PtMn intermetallic in P4/mmm; AM05; maximum atom-resolved spin moment: 3.409 Bohr magnetons [measured: ordered moment 4.3 μB (for Mn, atomically ordered)]
Cs$_{2}$RuO$_{2}$Cl$_{4}$(100) surface in I4/mmm, 7.2 Å slab; HSE06; γ$_{surf}$: 0.07 J m-2
Zr$_{3}$Ir$_{2}$PdAl$_{3}$ intermetallic in P-62m, (10-10)-oriented surface, 6.2 Å slab; optB88-vdW; work function φ: 3.41 eV
CaNiIn2, (001) film, about 8 Å thick, with Sn for the outermost In; r2SCAN; work function φ: 4.25 eV
YScTaNbO$_{8}$ in P2; PBEsol; harmonic mean of the directional hole effective masses: 1.925 mₑ; energy relative to the composition-weighted average of YScTa$_{2}$O$_{8}$ and YScNb$_{2}$O$_{8}$ in their P2 forms: -0.408 meV/atom
Nb2AsP in Imm2, (010) surface, 10.2 Å film; PBEsol; γ$_{surf}$: 2.61 J m-2
Ta3Mo in P4/nmm, (100) surface, 9.7 Å film; HSE06; DOS near E$_{F}$ (about ±0.2 eV): 0.856 states/eV per atom
LaAg$_{4}$Sn intermetallic in F-43m, neutral Sn vacancy, 24 atoms/cell; r2SCAN; DOS near E$_{F}$ (about ±0.4 eV): 0.211 states/eV per atom